{"compound": "orthorhombic Bi2As2Se3O4", "space_group": "Amm2", "method": "evGW0@r2SCAN", "calculated electronic band gap [eV]": 0.59}
{"compound": "cubic Ba2SrCa", "space_group": "F-43m", "system": "neutral Ba_Ca, 32-atom cell", "method": "HSE06", "electronic DOS in a window of about ±0.4 eV centered on the Fermi energy [states/eV per atom]": 1.206}